crystal  space group  theory  result
CsAcCoO4  P21/m  r²SCAN+U  atomic volume 20.3 Å³ per atom
Er2Ni2Pb  #65  DFT-r2SCAN  worst-axis ρ0λ 29.8 ×10⁻¹⁶ Ω m²
BaCuBe2F8  #12  DFT-r2SCAN  atomic volume 13.3 Å³ per atom
PaPu2O8  #1  DFT-r2SCAN  effective density of states in the valence band at 300 K 7.5e+20 cm⁻³; energy separation to the next valence band of the same spin 0.12 eV; depth of the opposite-spin valence-band top below the VBM 0.78 eV